First-principles data

| Compound | Symmetry | Functional | Result |
|---|---|---|---|
| CsCo2PuCl8 | R32 | r2SCAN+U | cesium electric field gradient (Vzz) 5.57 ×10²¹ V/m²; ηQ(Cs) 0.00; unsigned quadrupole coupling constant (QCC) of Cs 0.462 MHz; highest zero-field quadrupole resonance frequency of the Cs nuclei 0.099 MHz; cobalt electric field gradient (Vzz) 0.82 ×10²¹ V/m²; ηQ(Co) 0.00 |
| AlNi6Sc2 | P-3m1, trigonal | r2SCAN | scandium electric field gradient (Vzz) 1.10 ×10²¹ V/m²; ηQ(Sc) 0.00; unsigned quadrupole coupling constant (QCC) of Sc 5.83 MHz; highest zero-field quadrupole resonance frequency of the Sc nuclei 1.25 MHz; nickel electric field gradient (Vzz) -2.73 ×10²¹ V/m²; ηQ(Ni) 0.04 |
| Hf2GeN | P63/mmc | r2SCAN | hafnium electric field gradient (Vzz) 2.10 ×10²¹ V/m²; ηQ(Hf) 0.00; unsigned quadrupole coupling constant (QCC) of Hf 171 MHz; highest zero-field quadrupole resonance frequency of the Hf nuclei 36.6 MHz; germanium electric field gradient (Vzz) -15.7 ×10²¹ V/m²; ηQ(Ge) 0.00 |
| Li4CuP6O18 | P1 | r2SCAN+U | copper electric field gradient (Vzz) -18.5 ×10²¹ V/m²; ηQ(Cu) 0.13; unsigned quadrupole coupling constant (QCC) of Cu 98.6 MHz; highest zero-field quadrupole resonance frequency of the Cu nuclei 49.5 MHz |
| AlCa2 | I4/mmm, tetragonal | r2SCAN | calcium electric field gradient (Vzz) -0.10 ×10²¹ V/m²; ηQ(Ca) 0.00; unsigned quadrupole coupling constant (QCC) of Ca 0.096 MHz; highest zero-field quadrupole resonance frequency of the Ca nuclei 0.020 MHz; aluminum electric field gradient (Vzz) -0.82 ×10²¹ V/m²; ηQ(Al) 0.00 |
| C14 Co2Mg | - | r2SCAN | magnesium electric field gradient (Vzz) -0.18 ×10²¹ V/m²; ηQ(Mg) 0.00; unsigned quadrupole coupling constant (QCC) of Mg 0.871 MHz; highest zero-field quadrupole resonance frequency of the Mg nuclei 0.261 MHz |
| Sn2IrSr | P21/m, monoclinic | r2SCAN | strontium electric field gradient (Vzz) 3.16 ×10²¹ V/m²; ηQ(Sr) 0.13; unsigned quadrupole coupling constant (QCC) of Sr 23.3 MHz; highest zero-field quadrupole resonance frequency of the Sr nuclei 3.88 MHz |
| AgNa4Br5 | R-3m, rhombohedral | r2SCAN+rVV10 | silver electric field gradient (Vzz) 0.76 ×10²¹ V/m²; ηQ(Ag) 0.00 |